Calculated properties

Within r2SCAN meta-GGA, substitutional Cu on Co sites at the Σ11 (113)[1-10] symmetric tilt grain boundary of fluorite-type CoSi2 (substituting for Co 1.3 Å from the boundary plane, one solute atom per 0.94 nm²) (remark: not checked against measurements) is found to have a segregation energy relative to a substitutional site in bulk CoSi2 (negative = favorable segregation) of -0.01 eV. Si substituting for Co at the coincidence interface of Si-terminated CoSi2(111) with Ta-terminated WC-type TaN(0001) (substituting on the most compressed Co site, one antisite atom per 0.86 nm², matched at 7:12 surface cells, rotated by 10.9°, TaN strained by -2.2% and -2.2%) was studied in r2SCAN meta-GGA (remark: not checked against measurements; an idealized interface, with no sites tried inside the TaN), where its segregation energy relative to a substitutional site in bulk CoSi2 (negative = favorable segregation) equals 0.50 eV.